Task: estimate the r2SCAN meta-GGA result for trigonal NiMnSe2 [No. 164].
Answer: magnetic moment per atom 0.75 μB per atom

Q: What does r2SCAN+U give for monoclinic manganese(II) hydrogen sulfate [No. 14]?
A: The magnetic moment per atom is 0.00 μB per atom.